[r2SCAN+rVV10] α-cristobalite SiO2(101) with 4.9 F per nm², surface O atom (bonded to 2 Si, and to Zr of the adsorbate; 1.3 Å below the adsorbate-free surface's top heavy atom) beside reacted Zr(NMe2)4 (split into C6H18FN3Zr (with F from the slab, on O and Si) and C2H6N (on Si)), coverage 0.61 per nm² (remark: other products may be lower): shortest O–Si bond = 1.64 Å, largest bonded O–Si distance = 1.71 Å, length of the O-Zr bond to the adsorbed species = 2.59 Å